DFT results

| compound | symmetry | method | result |
|---|---|---|---|
| ordered Cs0.5K0.5NaTe | P4mm | PET-OMat-S (machine-learned potential) | volume 39 Å³ per atom |
| ordered Cd0.2Zn0.8S0.2Se0.8 | R3m | DFT-PBEsol | lowest optical phonon at the zone centre (negative if imaginary) 30.44 cm⁻¹ |
| CaGaAlTe4 | P4/nbm | DFT-PBEsol | formation energy -0.7 eV per atom |
| Hf2MoN | Immm | N12 | lowest optical phonon at the zone centre (negative if imaginary) 139.1 cm⁻¹ |
| Hf4GeSn3 | P-43m | DFT-PBEsol | formation energy 0.7 eV per atom |
| MgZrIrIn | F-43m | HLE17 | theoretical band gap 0.4 eV |
| Y10PN | P2/m | DFT (r2SCAN) | formation energy -0.5 eV per atom |
| Pb3CdTe4 | C2/m | DFT (LDA) | lowest optical phonon at the zone centre (negative if imaginary) 40.83 cm⁻¹ |